{"formula": "ZrSi2", "sg": "Cmcm", "case": "free-standing 0.42 nm diameter [100] nanowire, 3 atoms per repeat, as ZrSi2, 300 K, current along the wire", "xc": "PBEsol on rescaled r2SCAN geometries", "remark": "not checked against measurements; another spin state competes", "ballistic conductance [G₀]": 1.84, "ballistic conductance per cross-sectional area [×10¹⁵ S/m²]": 1.07, "ratio to the bulk's ballistic conductance per area": 3.13, "ratio to the bulk's conductivity (at the same constant relaxation time)": 2.04, "share of the ballistic conductance in the majority spin channel [%]": 73}
{"formula": "amorphous Si30B8O72 (borosilicate glass, 4 B : 15 Si)", "case": "reaction Si-O + H2 → Si-H + H-O of one molecule with one Si-O bond, at one 1.62 Å bond picked as typical, with the attacked Si bonded to 4 O, and the leaving O to 2 Si at an angle of 136° to the bond", "xc": "r2SCAN+rVV10", "remark": "not checked against measurements; the glass is a bond-switching model", "energy of the molecule beside the bond before it reacts (relative to the free gas and the empty glass) [eV]": 0.07}
{"formula": "adsorbate-free Co(0001) surface", "case": "ordered monolayer of the amine C10H6F17N (R-NH2 → RNH2*, R = 1H,1H,2H,2H-perfluorodecyl), 3.17 molecules per nm², 1 per cell", "xc": "optB88-vdW on rev-vdW-DF2 geometries", "remark": "not checked against measurements; noisy by about 0.05 eV", "work function of the uncoated surface [eV]": 5.24}
{"formula": "magnesium oxide", "case": "Be–vacancy pair moving on the Mg sublattice, path: the lowest for long-range travel, charge -2", "xc": "GGA-PBEsol", "remark": "a rival form or path lies close; not checked against measurements", "migration volume (positive if pressure raises the barrier) [Å³]": 4.2, "slope of the migration barrier with tensile biaxial strain in the (001) plane (minimum over orientations) [meV/%]": -93, "slope of the migration barrier with tensile biaxial strain in the (001) plane (maximum over orientations) [meV/%]": -30, "slope of the migration barrier with tensile strain under uniaxial stress along [110] (minimum over orientations) [meV/%]": -132, "slope of the migration barrier with tensile strain under uniaxial stress along [110] (maximum over orientations) [meV/%]": 45}
{"formula": "amorphous GaZnO_x (Ga/Zn = 5/1)", "case": "Ga atom (bonded to 5 O at 1.87 to 2.01 Å), defect-free, quenched sample 8", "xc": "r2SCAN with semicore states", "remark": "such values missed their lab check; a learned potential made the glass", "quadrupole coupling C_Q of ⁷¹Ga [MHz]": 25.5}
{"formula": "(10-10) LaCl3 surface", "case": "top La atom (originally bonded to 8 Cl) carrying 3 tfac (the surface has 3 Cl fewer; tfac = trifluoroacetylacetonate), 1.96 nm² cell", "xc": "r2SCAN+rVV10", "Bader charge of the La atom [e]": 2.24, "total Bader charge of the ligands [e]": -2.22, "outward displacement of the La atom [Å]": 0.32, "length of the La atom's shortest bond to the surface [Å]": 2.95, "number of the La atom's remaining bonds to the surface": 5}
{"formula": "TaCl5 adsorbed on GaN(0001), with OH on three in four of the top Ga atoms and H2O on the rest", "case": "coverage 0.95 per nm², intact", "xc": "r2SCAN+rVV10", "remark": "not checked against measurements; the slab has an unscreened polarization field; the surface is metastable, as it has a lower form; a bond of the surface opens", "adsorption energy (negative if bound) [eV]": -1.91}
{"formula": "reaction in which OH⁻ cleaves the Ti–N bond of TiF3-NHTi(OH)3, a model fragment of an oxidised titanium nitride surface, in an aqueous medium", "case": "3 further explicit waters, etchant at 1 mol/L, hydrolysis", "xc": "r2SCAN-D4/SMD//B3LYP-D4", "remark": "this method missed its lab check; includes the metal's uptake of water; the metal may hold too few waters; forms with a further bridge, which can be much lower, were left out", "Gibbs energy of the reactant complex relative to the separated reactants (25 °C) [kJ/mol]": -139.0, "Gibbs energy of the product complex relative to the separated reactants (25 °C) [kJ/mol]": -191.0}
{"formula": "amorphous GaZnO_x (Ga/Zn = 2/1)", "case": "O atom (neighbours Ga at 1.79 Å (which has 4 O), Zn at 1.90 Å (4 O), Ga at 1.96 Å (5 O)), defect-free, quenched sample 1, 1 eV broadening, energy scale calibrated to ZnO's measured peak", "xc": "r2SCAN with a full core hole", "remark": "such values missed their lab check; a learned potential made the glass", "onset of the O K-edge absorption (where the cross-section reaches 0.25 Mb) [eV]": 532.35, "centroid of the O K-edge absorption (over 528 to 548 eV) [eV]": 539.21, "peak energy of the O K-edge absorption (1st of 4 peaks) [eV]": 534.0, "peak energy of the O K-edge absorption (2nd of 4 peaks) [eV]": 537.5, "peak energy of the O K-edge absorption (3rd of 4 peaks) [eV]": 539.2, "peak energy of the O K-edge absorption (4th of 4 peaks) [eV]": 543.9}
{"formula": "CH2OH* → CHOH* + H* step on a η2-CuAl(001) slab with Al/Cu termination, Miller indices referred to axes b < c < a", "xc": "optB88-vdW//rev-vdW-DF2", "remark": "not checked against measurements", "reaction energy (each species adsorbed separately) [eV]": 0.74}
{"formula": "silicon vacancy near the interface between SiO2 and Si0.75Ge0.25(110) strained to the Si lattice", "case": "0.8 Å into the Si0.75Ge0.25 from interface 1, at a site bonded to 1 O + 3 Si", "xc": "HSE", "remark": "one site in one model; includes a wider rearrangement of the stack; a charge may be bound only by the small cell; this method missed its lab check", "transition level above valence band of Si0.75Ge0.25 (0/-1) [eV]": 0.56, "transition level below conduction band of Si0.75Ge0.25 (0/-1) [eV]": 0.34, "transition level above valence band of amorphous SiO2 (0/-1) [eV]": 4.37, "transition level below conduction band of amorphous SiO2 (0/-1) [eV]": 3.10}
{"formula": "hexagonal lanthanum oxide", "sg": "P-3m1, trigonal", "case": "defect pair of a Si substitutional on La and a H interstitial, charge -2, C1 symmetry, local vibrational mode: the 3rd highest of 5", "xc": "r²SCAN", "remark": "the structure may be metastable in r2SCAN", "harmonic wavenumber [cm-1]": 814}